Simulation summary

4H-silicon carbide, chlorine–scandium complex (Cl_C–Sc_Si), 4H polytype, charge +1, spin 1/2, on the quasi-cubic site of C and the quasi-cubic site of Si, about Cs symmetry, nucleus: Si with 3 C at 1.83 to 1.84 Å, 1 Cl at 2.53 Å and 2 Si at 2.60 to 2.61 Å, with the most spin
functional: hybrid DFT (HSE06)
remark: the isotropic part lacks core polarization
weakest principal silicon-29 hyperfine coupling: -79.9 MHz
middle principal silicon-29 HFC value by magnitude: -80.2 MHz
²⁹Si A-tensor eigenvalue of greatest magnitude: -238 MHz